formula  space group  system  functional  computed VBM–CBM gap [eV]
AlB3N4  P-43m  -  HSE06@PBE  5.00
HgCN2  P21/c  -2.4% uniaxial strain along [001]  HSE06  3.17